Computed values

At the r2SCAN+U level, LaW9O28 [P6mm] shows an enthalpy of formation of -2.3 eV atom⁻¹.
At the r2SCAN level, Rh$_{3}$Ca$_{2}$P$_{3}$ [Immm] shows an enthalpy of formation of -1.1 eV atom⁻¹.
According to r2SCAN, ZrH$_{2}$Po [R3m] has an enthalpy of formation of -0.5 eV atom⁻¹.
At the r2SCAN level, Ir$_{2}$CaAs$_{2}$ [P3$_{2}$21] shows an enthalpy of formation of -0.7 eV atom⁻¹.
At the r2SCAN+rVV10 level, C$_{12}$H$_{11}$ClO$_{4}$S [P-1] shows an enthalpy of formation of -0.3 eV atom⁻¹.
According to r2SCAN, Al$_{4}$ZnAg$_{3}$La$_{2}$ [P-4m2] has an enthalpy of formation of -0.4 eV atom⁻¹.
According to r2SCAN, Zr$_{4}$Sc$_{2}$C$_{3}$S$_{3}$ [C2/c] has an enthalpy of formation of -1.6 eV atom⁻¹.
According to r2SCAN, CuAsO$_{2}$ [C2] has an enthalpy of formation of -0.9 eV atom⁻¹.
At the r2SCAN level, Sc4Ni2RhAu [R-3m] shows an enthalpy of formation of -0.7 eV atom⁻¹.
At the r2SCAN+rVV10 level, C$_{12}$H$_{9}$ClN$_{2}$S [P-1] shows an enthalpy of formation of 0.0 eV atom⁻¹.
According to r2SCAN, Sn$_{4}$ZnRh [I4/mcm] has an enthalpy of formation of -0.1 eV atom⁻¹.
At the r2SCAN level, RbSr2OsO5 [Immm] shows an enthalpy of formation of -2.2 eV atom⁻¹.
At the r2SCAN level, Cu$_{4}$Ti$_{3}$Si$_{2}$ [P-62m] shows an enthalpy of formation of -0.4 eV atom⁻¹.
According to r2SCAN+U, Np$_{3}$NiK$_{2}$O$_{12}$ [P-1] has an enthalpy of formation of -2.4 eV atom⁻¹.
At the r2SCAN level, CaIr2Ga3 [Cmcm] shows an enthalpy of formation of -0.6 eV atom⁻¹.
At the r2SCAN level, Mo$_{5}$VCu$_{6}$AgO$_{24}$ [P1] shows an enthalpy of formation of -1.6 eV atom⁻¹.
At the r2SCAN level, Mn$_{3}$Si [I4/mmm] shows an enthalpy of formation of -0.3 eV atom⁻¹. In the lab, Mn3Si (Fm-3m) shows a formation enthalpy of -103 kJ/mol (298 K).
According to r2SCAN+rVV10, UMnNaSe$_{4}$ [Imma] has an enthalpy of formation of -1.2 eV atom⁻¹.
According to r2SCAN, SnZr$_{4}$SiC$_{2}$ [P-6m2] has an enthalpy of formation of -0.9 eV atom⁻¹.
According to r2SCAN+rVV10, TlHg3As2Cl3 [Pbcm] has an enthalpy of formation of -0.6 eV atom⁻¹.
According to r2SCAN+rVV10, GaLaSe$_{2}$ [Pmc2$_{1}$] has an enthalpy of formation of -1.6 eV atom⁻¹.
At the r2SCAN level, Zr$_{2}$HfSc$_{3}$ [Pmmn] shows an enthalpy of formation of 0.1 eV atom⁻¹.
At the r2SCAN level, RhCeAsN [P4/nmm] shows an enthalpy of formation of -1.3 eV atom⁻¹.
At the r2SCAN level, Al$_{5}$CuNi$_{4}$ [P4/mmm] shows an enthalpy of formation of -0.6 eV atom⁻¹.